DFT results

1. aqueous [TeO2(C2H3O2)(OH)3]²⁻, octahedral, singlet, ligand bound by 1 carboxyl O; ligand, in any protonation state: acetate: ωB97M-V/SMD//B3LYP-D4 with 12 explicit outer waters total intrinsic atomic orbital (IAO) charge on the outer waters -0.60 e
2. aqueous-phase [NiBr<sub>2</sub>(H<sub>2</sub>O)<sub>4</sub>], octahedral, triplet: ωB97M-V/SMD//B3LYP-D4 with 12 explicit outer waters total intrinsic atomic orbital (IAO) charge on the outer waters 0.16 e